Simulation summary

GeBiTe3 in R-3, No. 148 / HSE06+D3(BJ) / formation energy from the elements: -0.2 eV/atom
MoW2S4Se2 in P-6m2, No. 187 / optB86b-vdW (remark: doubtful: it includes the strain energy of another functional's geometry) / formation energy from the elements: -0.9 eV/atom
niobium vanadium phosphide Nb3VP4 in P3m1, No. 156 / RPA@r2SCAN (remark: doubtful: it includes the strain energy of another functional's geometry) / formation energy from the elements: -0.8 eV/atom
TaLaPbSrO6 in Cm, No. 8 / PBEsol / formation energy from the elements: -2.8 eV/atom
Hg3MgSSe3 in Pm / LDA / formation energy from the elements: -0.5 eV/atom
RbNaMg2As2 in P4mm / r²SCAN / formation energy from the elements: -0.8 eV/atom
NbTi2Ru3 in P4/mmm / LDA (remark: doubtful: it includes the strain energy of another functional's geometry) / formation energy from the elements: -0.5 eV/atom
Al4O4I3Br in Cm, No. 8 / rVV10 / formation energy from the elements: -2.1 eV/atom